DFT results

[r²SCAN] CuIrSi2 in P-3m1, No. 164: magnetic moment = 0.0 μB per atom
[r²SCAN+U] NiO5ZnZr in P212121, No. 19: magnetic moment = 0.1 μB per atom
[r²SCAN] LiCaSbS in P4/nmm: magnetic moment = 0.0 μB per atom
[r²SCAN] Al2MoO5 in P63/mmc, No. 194: magnetic moment = 0.0 μB per atom
[r²SCAN+rVV10] F3Pb2 in P4/nmm, No. 129: magnetic moment = 0.0 μB per atom
[r²SCAN+rVV10] ZrNb2O7 in Pmmm: magnetic moment = 0.0 μB per atom
[r²SCAN+U] LaNiInRuO6 in P4/nmm (remark: the magnetic order is undecided): magnetic moment = 0.0 μB per atom
[r²SCAN+rVV10] Pb2S in P-3, No. 147: magnetic moment = 0.0 μB per atom
[r²SCAN] Ni2Si2YZr in P21/m, No. 11: magnetic moment = 0.0 μB per atom
[r²SCAN+rVV10] Be4P2Te in I-4m2, No. 119: magnetic moment = 0.0 μB per atom
[r²SCAN+U+rVV10] MnO6Tl3 in Ibca, No. 73 (remark: the magnetic order is undecided): magnetic moment = 0.0 μB per atom
[r²SCAN] Ag3LaO6Sc2 in P63/mcm, No. 193: magnetic moment = 0.0 μB per atom